We ran vdW-DF-C09 on rhombohedral Ga2Al3(10-11) surface [R-3m, #166] (5.0 Å thin film) and found that its work function Φ is 3.8 eV.
We ran MS-B86bl on hexagonal ZrZn3(0001) surface [P6_3/mmc, #194] (4.3 Å thin film) and found that its work function Φ is 4.2 eV.